Relaxed structures from a DFT study of Si at the coincidence interface of Ir(111) with N-terminated WC-type TaN(0001)

They can include metastable forms and reference structures, such as a clean host or a free molecule. Learned potentials proposed many of the starting structures, and made any amorphous part.

A slab (Ir93N52SiTa39), relaxed in r2SCAN with the first 42 atoms held:
185
Lattice="10.8748 0 0 -5.4374 9.4178 0 0 0 33.91" pbc="T T F"
Ta 2.518 2.429 13.333
Ta 5.437 3.144 13.303
Ta 8.373 3.817 13.319
Ta 0.431 4.548 13.342
Ta 3.359 5.335 13.327
Ta 6.307 6.026 13.291
Ta -1.634 6.714 13.327
Ta -3.7 8.926 13.334
Ta 4.614 0.254 13.359
Ta 7.546 0.942 13.377
Ta -0.363 1.655 13.379
Ta 1.271 7.481 13.382
Ta 4.24 8.224 13.37
N 5.052 4.891 14.431
N -2.933 5.482 14.431
N 1.413 1.151 14.546
N 4.171 2.059 14.496
N 7.041 2.669 14.458
N -0.926 3.288 14.507
N 2.119 4.188 14.505
N -0.013 6.172 14.508
N 3.01 7.044 14.493
N 6.004 7.678 14.458
N -2.02 8.349 14.47
N 9.274 0.473 14.604
N 0.789 9.212 14.569
Ir 5.238 0.463 16.293
Ir -0.283 5.341 16.341
Ir 3.671 7.456 16.347
Ir 2.227 0.54 16.417
Ir 7.886 0.484 16.431
Ir 10.448 0.524 16.398
Ir 3.841 2.701 16.404
Ir 6.597 2.845 16.402
Ir -1.568 2.986 16.433
Ir 2.414 5.045 16.368
Ir 5.122 5.132 16.416
Ir -3.023 5.276 16.419
Ir 6.372 7.576 16.43
Ir -1.763 7.695 16.357
Ir 1.035 7.58 16.478
Ir 1.052 2.857 16.555
N 9.226 0.483 6.527
N 1.279 1.205 6.517
N 4.205 1.928 6.51
N 7.135 2.653 6.512
N -0.811 3.378 6.517
N 2.118 4.103 6.511
N 5.044 4.825 6.499
N -2.903 5.549 6.502
N 0.025 6.276 6.518
N 2.954 7.001 6.521
N 5.879 7.723 6.51
N -2.07 8.447 6.513
N 0.858 9.174 6.527
Ta 4.619 0.231 7.51
Ta 7.551 0.958 7.52
Ta -0.394 1.684 7.52
Ta 2.531 2.405 7.506
Ta 5.458 3.126 7.493
Ta 8.393 3.853 7.498
Ta 0.45 4.579 7.508
Ta 3.373 5.303 7.5
Ta 6.297 6.027 7.486
Ta -1.646 6.752 7.499
Ta 1.284 7.479 7.519
Ta 4.206 8.209 7.516
Ta -3.746 8.929 7.505
N 9.227 0.471 9.108
N 1.277 1.196 9.098
N 4.204 1.915 9.088
N 7.136 2.632 9.09
N -0.809 3.36 9.096
N 2.112 4.094 9.09
N 5.038 4.82 9.076
N -2.897 5.538 9.078
N 0.032 6.268 9.096
N 2.949 7.002 9.1
N 5.878 7.726 9.088
N -2.06 8.442 9.091
N 0.866 9.162 9.107
Ta 5.459 3.126 10.446
Ta 6.299 6.028 10.439
Ta 4.627 0.231 10.468
Ta 7.555 0.95 10.48
Ta -0.391 1.675 10.481
Ta 2.531 2.406 10.462
Ta 8.392 3.844 10.452
Ta 0.442 4.574 10.464
Ta 3.365 5.307 10.454
Ta -1.644 6.749 10.454
Ta 1.28 7.477 10.481
Ta 4.209 8.203 10.474
Ta -3.735 8.926 10.46
N 5.034 4.828 11.832
N -2.899 5.535 11.834
N 9.237 0.465 11.908
N 1.288 1.196 11.873
N 4.203 1.928 11.863
N 7.131 2.625 11.857
N -0.815 3.352 11.87
N 2.103 4.104 11.861
N 0.027 6.265 11.88
N 2.942 7.003 11.88
N 5.889 7.721 11.853
N -2.052 8.447 11.861
N 0.861 9.167 11.909
Ir 2.422 2.053 18.637
Ir 5.156 2.053 18.586
Ir 7.867 2.092 18.605
Ir 1.046 4.442 18.622
Ir 3.784 4.391 18.595
Ir 6.496 4.429 18.584
Ir -1.67 4.475 18.61
Ir 2.4 6.744 18.59
Ir -3.052 6.805 18.592
Ir -0.338 6.806 18.604
Ir 5.099 6.754 18.594
Ir -4.439 9.128 18.622
Ir -1.695 9.15 18.571
Ir 1.053 9.143 18.602
Ir 3.757 9.119 18.612
Ir -0.323 2.085 18.653
Ir 1.045 1.291 20.848
Ir 3.768 1.276 20.81
Ir 6.478 1.278 20.814
Ir 9.193 1.287 20.832
Ir 2.407 3.633 20.811
Ir 5.129 3.632 20.816
Ir 7.843 3.642 20.811
Ir -0.313 3.658 20.834
Ir -1.68 6.008 20.829
Ir 1.046 5.995 20.828
Ir 3.756 5.989 20.812
Ir 6.478 5.996 20.813
Ir 2.394 8.347 20.81
Ir 5.104 8.35 20.826
Ir -3.033 8.352 20.827
Ir -0.316 8.354 20.832
Ir 5.128 0.498 23.045
Ir 7.841 0.494 23.046
Ir 3.769 2.86 23.038
Ir 6.478 2.86 23.036
Ir 2.396 5.219 23.038
Ir 5.12 5.206 23.05
Ir 7.833 5.22 23.038
Ir 3.759 7.558 23.032
Ir 6.48 7.558 23.046
Ir 2.409 0.512 23.058
Ir 10.557 0.492 23.07
Ir 1.054 2.863 23.062
Ir 9.192 2.858 23.053
Ir -0.318 5.207 23.058
Ir -1.685 7.577 23.066
Ir 1.039 7.566 23.067
Ir -0.302 2.077 25.245
Ir 7.831 2.071 25.24
Ir -1.665 4.415 25.229
Ir -3.018 6.792 25.241
Ir 5.101 6.771 25.232
Ir 3.768 9.141 25.233
Ir -4.395 9.16 25.243
Ir 2.408 2.093 25.257
Ir 5.124 2.073 25.263
Ir 3.765 4.42 25.265
Ir 6.452 4.402 25.268
Ir 1.042 4.455 25.284
Ir -0.316 6.779 25.285
Ir 2.348 6.775 25.277
Ir -1.642 9.117 25.291
Ir 1.014 9.092 25.29
Ir 3.834 1.308 27.376
Ir 6.424 1.273 27.38
Ir 7.814 3.622 27.377
Ir 2.461 3.688 27.381
Ir -0.336 3.752 27.44
Ir -1.812 5.926 27.382
Ir 3.72 5.954 27.376
Ir 6.454 6.019 27.38
Ir -3.087 8.306 27.395
Ir 5.122 8.314 27.413
Ir 2.5 8.38 27.383
Ir 1.179 1.243 27.491
Ir 9.116 1.254 27.497
Si -0.266 2.12 29.091

A slab (Ir93N52SiTa39), relaxed in r2SCAN with the first 42 atoms held:
185
Lattice="10.8748 0 0 -5.4374 9.4178 0 0 0 33.91" pbc="T T F"
Ta 2.518 2.429 13.333
Ta 5.437 3.144 13.303
Ta 8.373 3.817 13.319
Ta 0.431 4.548 13.342
Ta 3.359 5.335 13.327
Ta 6.307 6.026 13.291
Ta -1.634 6.714 13.327
Ta -3.7 8.926 13.334
Ta 4.614 0.254 13.359
Ta 7.546 0.942 13.377
Ta -0.363 1.655 13.379
Ta 1.271 7.481 13.382
Ta 4.24 8.224 13.37
N 5.052 4.891 14.431
N -2.933 5.482 14.431
N 1.413 1.151 14.546
N 4.171 2.059 14.496
N 7.041 2.669 14.458
N -0.926 3.288 14.507
N 2.119 4.188 14.505
N -0.013 6.172 14.508
N 3.01 7.044 14.493
N 6.004 7.678 14.458
N -2.02 8.349 14.47
N 9.274 0.473 14.604
N 0.789 9.212 14.569
Ir 5.238 0.463 16.293
Ir -0.283 5.341 16.341
Ir 3.671 7.456 16.347
Ir 2.227 0.54 16.417
Ir 7.886 0.484 16.431
Ir 10.448 0.524 16.398
Ir 3.841 2.701 16.404
Ir 6.597 2.845 16.402
Ir -1.568 2.986 16.433
Ir 2.414 5.045 16.368
Ir 5.122 5.132 16.416
Ir -3.023 5.276 16.419
Ir 6.372 7.576 16.43
Ir -1.763 7.695 16.357
Ir 1.035 7.58 16.478
Ir 1.052 2.857 16.555
N 9.226 0.483 6.527
N 1.279 1.205 6.517
N 4.205 1.928 6.51
N 7.135 2.653 6.512
N -0.811 3.379 6.517
N 2.118 4.103 6.511
N 5.044 4.825 6.499
N -2.903 5.55 6.502
N 0.025 6.276 6.518
N 2.954 7.001 6.521
N 5.879 7.722 6.51
N -2.07 8.447 6.513
N 0.858 9.174 6.527
Ta 4.619 0.231 7.511
Ta 7.551 0.958 7.52
Ta -0.394 1.684 7.52
Ta 2.531 2.405 7.506
Ta 5.458 3.126 7.494
Ta 8.393 3.853 7.498
Ta 0.45 4.579 7.508
Ta 3.373 5.303 7.5
Ta 6.297 6.027 7.487
Ta -1.647 6.752 7.499
Ta 1.284 7.479 7.519
Ta 4.206 8.209 7.516
Ta -3.747 8.929 7.505
N 9.227 0.471 9.108
N 1.276 1.196 9.098
N 4.204 1.915 9.088
N 7.136 2.632 9.09
N -0.809 3.36 9.096
N 2.112 4.094 9.09
N 5.038 4.82 9.076
N -2.897 5.538 9.078
N 0.032 6.268 9.096
N 2.949 7.003 9.1
N 5.878 7.726 9.088
N -2.06 8.442 9.091
N 0.866 9.162 9.107
Ta 5.459 3.126 10.446
Ta 6.299 6.028 10.439
Ta 4.627 0.231 10.468
Ta 7.555 0.95 10.48
Ta -0.391 1.675 10.481
Ta 2.531 2.406 10.462
Ta 8.392 3.844 10.452
Ta 0.442 4.574 10.464
Ta 3.365 5.307 10.454
Ta -1.644 6.749 10.454
Ta 1.28 7.477 10.481
Ta 4.209 8.203 10.474
Ta -3.736 8.926 10.46
N 5.034 4.828 11.832
N -2.899 5.535 11.835
N 9.237 0.465 11.908
N 1.288 1.196 11.873
N 4.203 1.928 11.864
N 7.131 2.625 11.857
N -0.815 3.352 11.87
N 2.103 4.104 11.86
N 0.028 6.265 11.88
N 2.942 7.003 11.88
N 5.889 7.721 11.854
N -2.052 8.447 11.861
N 0.861 9.167 11.909
Ir 2.421 2.054 18.636
Ir 5.156 2.054 18.589
Ir 7.867 2.094 18.606
Ir 1.047 4.443 18.621
Ir 3.785 4.393 18.596
Ir 6.495 4.429 18.583
Ir -1.672 4.475 18.609
Ir 2.4 6.745 18.59
Ir -3.054 6.805 18.59
Ir -0.339 6.807 18.605
Ir 5.099 6.756 18.591
Ir -4.439 9.129 18.623
Ir 1.052 9.145 18.601
Ir 3.757 9.12 18.612
Ir -1.695 9.151 18.57
Ir -0.323 2.086 18.655
Ir 1.044 1.291 20.848
Ir 3.766 1.276 20.807
Ir 6.481 1.278 20.812
Ir 9.195 1.285 20.833
Ir 2.407 3.636 20.809
Ir 5.127 3.636 20.827
Ir 7.843 3.645 20.812
Ir -0.314 3.661 20.832
Ir -1.681 6.009 20.828
Ir 1.046 5.996 20.827
Ir 3.756 5.992 20.811
Ir 6.478 5.999 20.811
Ir 2.395 8.348 20.808
Ir 5.104 8.349 20.829
Ir -3.035 8.351 20.824
Ir -0.317 8.354 20.831
Ir 5.128 0.497 23.043
Ir 7.84 0.495 23.045
Ir 3.77 2.863 23.035
Ir 6.476 2.864 23.034
Ir 2.39 5.218 23.043
Ir 5.12 5.201 23.032
Ir 7.84 5.217 23.048
Ir 3.759 7.561 23.035
Ir 2.411 0.513 23.058
Ir 10.558 0.498 23.081
Ir 1.05 2.861 23.063
Ir 9.195 2.857 23.055
Ir -0.317 5.208 23.058
Ir -1.684 7.58 23.061
Ir 1.038 7.568 23.065
Ir 6.482 7.562 23.052
Ir 2.429 2.089 25.224
Ir 7.808 2.068 25.21
Ir -1.66 4.424 25.235
Ir -3.028 6.802 25.241
Ir 5.102 6.756 25.208
Ir 3.771 9.138 25.242
Ir -0.304 2.06 25.256
Ir 5.122 2.08 25.279
Ir 3.767 4.426 25.277
Ir 6.446 4.408 25.278
Ir 1.037 4.467 25.283
Ir -0.315 6.787 25.284
Ir 2.356 6.783 25.279
Ir -1.643 9.119 25.288
Ir 1.019 9.099 25.288
Ir -4.398 9.155 25.257
Ir 3.793 1.277 27.369
Ir 6.447 1.265 27.374
Ir 7.863 3.613 27.375
Ir -0.337 3.659 27.395
Ir 2.406 3.68 27.367
Ir -1.799 5.928 27.373
Ir 3.723 5.975 27.372
Ir 6.464 6.035 27.376
Ir -3.036 8.326 27.397
Ir 2.477 8.394 27.382
Ir 1.105 1.324 27.519
Ir 9.168 1.316 27.508
Ir 5.126 8.31 27.506
Si -0.299 0.517 29.223

A slab (Ir92N52SiTa39), relaxed in r2SCAN with the first 42 atoms held:
184
Lattice="10.8748 0 0 -5.4374 9.4178 0 0 0 33.91" pbc="T T F"
Ta 2.518 2.429 13.333
Ta 5.437 3.144 13.303
Ta 8.373 3.817 13.319
Ta 0.431 4.548 13.342
Ta 3.359 5.335 13.327
Ta 6.307 6.026 13.291
Ta -1.634 6.714 13.327
Ta -3.7 8.926 13.334
Ta 4.614 0.254 13.359
Ta 7.546 0.942 13.377
Ta -0.363 1.655 13.379
Ta 1.271 7.481 13.382
Ta 4.24 8.224 13.37
N 5.052 4.891 14.431
N -2.933 5.482 14.431
N 1.413 1.151 14.546
N 4.171 2.059 14.496
N 7.041 2.669 14.458
N -0.926 3.288 14.507
N 2.119 4.188 14.505
N -0.013 6.172 14.508
N 3.01 7.044 14.493
N 6.004 7.678 14.458
N -2.02 8.349 14.47
N 9.274 0.473 14.604
N 0.789 9.212 14.569
Ir 5.238 0.463 16.293
Ir -0.283 5.341 16.341
Ir 3.671 7.456 16.347
Ir 2.227 0.54 16.417
Ir 7.886 0.484 16.431
Ir 10.448 0.524 16.398
Ir 3.841 2.701 16.404
Ir 6.597 2.845 16.402
Ir -1.568 2.986 16.433
Ir 2.414 5.045 16.368
Ir 5.122 5.132 16.416
Ir -3.023 5.276 16.419
Ir 6.372 7.576 16.43
Ir -1.763 7.695 16.357
Ir 1.035 7.58 16.478
Ir 1.052 2.857 16.555
N 9.226 0.482 6.527
N 1.279 1.205 6.517
N 4.205 1.928 6.51
N 7.135 2.653 6.512
N -0.811 3.378 6.517
N 2.118 4.103 6.511
N 5.044 4.825 6.499
N -2.903 5.549 6.502
N 0.025 6.276 6.518
N 2.954 7.001 6.521
N 5.879 7.722 6.51
N -2.07 8.447 6.513
N 0.858 9.174 6.527
Ta 4.619 0.231 7.511
Ta 7.551 0.958 7.52
Ta -0.394 1.684 7.52
Ta 2.531 2.405 7.506
Ta 5.458 3.126 7.494
Ta 8.393 3.853 7.498
Ta 0.45 4.579 7.508
Ta 3.373 5.303 7.5
Ta 6.297 6.027 7.487
Ta -1.647 6.752 7.499
Ta 1.283 7.479 7.519
Ta 4.206 8.208 7.516
Ta -3.746 8.929 7.505
N 9.227 0.471 9.108
N 1.277 1.196 9.098
N 4.204 1.915 9.089
N 7.136 2.631 9.09
N -0.809 3.36 9.096
N 2.111 4.095 9.09
N 5.038 4.82 9.076
N -2.897 5.538 9.078
N 0.032 6.268 9.096
N 2.949 7.003 9.1
N 5.878 7.726 9.088
N -2.06 8.442 9.091
N 0.866 9.162 9.107
Ta 5.459 3.126 10.446
Ta 6.299 6.028 10.439
Ta 4.627 0.231 10.468
Ta 7.555 0.95 10.481
Ta -0.391 1.675 10.481
Ta 2.531 2.406 10.462
Ta 8.392 3.844 10.452
Ta 0.442 4.574 10.464
Ta 3.365 5.307 10.454
Ta -1.644 6.749 10.454
Ta 1.28 7.477 10.481
Ta 4.209 8.203 10.474
Ta -3.735 8.926 10.46
N 5.034 4.829 11.832
N -2.899 5.535 11.834
N 9.237 0.465 11.908
N 1.288 1.196 11.873
N 4.203 1.928 11.863
N 7.131 2.625 11.857
N -0.815 3.352 11.87
N 2.102 4.104 11.86
N 0.027 6.265 11.88
N 2.942 7.003 11.881
N 5.889 7.721 11.854
N -2.052 8.447 11.861
N 0.861 9.168 11.909
Ir 2.419 2.049 18.649
Ir 5.154 2.051 18.585
Ir 7.868 2.091 18.604
Ir 1.048 4.439 18.625
Ir 3.783 4.387 18.593
Ir 6.495 4.427 18.58
Ir -1.67 4.473 18.611
Ir 2.401 6.741 18.59
Ir -3.052 6.802 18.591
Ir -0.337 6.804 18.604
Ir 5.098 6.752 18.59
Ir -4.438 9.127 18.621
Ir -1.695 9.148 18.573
Ir 1.055 9.142 18.602
Ir 3.758 9.117 18.61
Ir -0.321 2.084 18.652
Ir 1.047 1.287 20.849
Ir 3.776 1.273 20.818
Ir 6.483 1.277 20.813
Ir 9.192 1.282 20.827
Ir 2.415 3.637 20.821
Ir 5.134 3.633 20.812
Ir 7.841 3.641 20.814
Ir -0.311 3.659 20.834
Ir -1.679 6.004 20.829
Ir 1.048 5.993 20.827
Ir 3.761 5.986 20.812
Ir 6.479 5.991 20.813
Ir -3.03 8.346 20.825
Ir -0.314 8.35 20.83
Ir 2.396 8.344 20.814
Ir 5.104 8.339 20.822
Ir -0.29 0.507 23.027
Ir 5.127 0.497 23.04
Ir 7.846 0.491 23.044
Ir 3.77 2.856 23.047
Ir 6.481 2.854 23.046
Ir 2.396 5.205 23.039
Ir 5.121 5.198 23.044
Ir 7.842 5.211 23.044
Ir 3.765 7.556 23.034
Ir 6.482 7.554 23.047
Ir 2.42 0.505 23.064
Ir 9.195 2.849 23.051
Ir 1.056 2.86 23.07
Ir -0.311 5.203 23.06
Ir -1.679 7.575 23.064
Ir 1.042 7.562 23.066
Ir 7.815 2.045 25.248
Ir -0.309 2.056 25.224
Ir -1.658 4.427 25.231
Ir -3.016 6.788 25.237
Ir 5.095 6.76 25.245
Ir -4.395 9.138 25.225
Ir 3.755 9.121 25.225
Ir 2.42 2.072 25.263
Ir 5.126 2.066 25.28
Ir 3.765 4.422 25.276
Ir 6.448 4.4 25.286
Ir 1.045 4.464 25.287
Ir -0.315 6.778 25.28
Ir 2.351 6.78 25.277
Ir -1.633 9.113 25.29
Ir 1.027 9.078 25.291
Si 2.605 8.459 27.284
Ir 6.453 1.238 27.388
Ir 1.045 1.281 27.416
Ir 3.796 1.277 27.387
Ir 9.225 1.315 27.417
Ir -0.336 3.609 27.392
Ir 7.869 3.59 27.392
Ir 2.417 3.669 27.384
Ir -1.805 5.916 27.368
Ir 3.711 5.98 27.384
Ir 6.454 6.035 27.392
Ir -3.07 8.337 27.395
Ir 5.157 8.347 27.415
